crystal  symmetry  system  functional  result
zincblende aluminum phosphide  F-43m, No. 216  external pressure of 4.5 GPa  DFT-PBEsol  average volume per atom 19.5 Å^3/atom
CaMg2Sb2  P-3m1, No. 164  under biaxial strain of -1.5% in the (0001) plane  mBJ  electron band mass 0.35 m_0